Computed values

According to RPBE + defect scattering theory, an Al-on-Ta antisite defect in tantalum trialuminide in I4/mmm (tetragonal D0_22-ordered, space group I4/mmm (No. 139)) (remark: not checked against measurements; only the initial slope, as a whole at.% may add far less; may not be converged with the cell's size; spin-orbit coupling would change it) has an isotropic average of the dilute-limit defect resistivity per at.% of 153 μΩ cm per at.%.
At the LAK + defect scattering theory level, an Al-on-Mo antisite defect in Al8Mo3 in C2/m (Wyckoff position 4i of Mo, β = 101° setting) (remark: not checked against measurements; only the initial slope, as a whole at.% may add far less; may not be converged with the cell's size) shows an isotropic average of the dilute-limit defect resistivity per at.% of 5470 μΩ cm per at.%.
At the RPBE + defect scattering theory level, an Al-on-Sc antisite defect in scandium trialuminide in Pm-3m (remark: not checked against measurements) shows a specific residual resistivity (dilute limit) of 11.2 μΩ cm per at.%.
At the PBEsol + defect scattering theory level, interstitial Si in MoSi2 in I4/mmm (remark: not checked against measurements; only the initial slope, as a whole at.% may add far less; may not be converged with the cell's size; another form has nearly the same energy) shows an isotropic average of the dilute-limit defect resistivity per at.% of 157 μΩ cm per at.%.